Computed values

Within PET-OMat-S (machine-learned potential), NiCo<sub>2</sub>Fe (P4/mmm, tetragonal) (remark: without LO-TO splitting) is found to have a top zone-centre optical mode of 275 cm-1.
La<sub>2</sub>Si<sub>2</sub>O<sub>7</sub> (Fd-3m, cubic) (ε_[001] = -1.6%, uniaxial) was studied in MACE-MPA-0+D3(BJ) (machine-learned potential) (remark: without LO-TO splitting), where its top zone-centre optical mode equals 689 cm-1.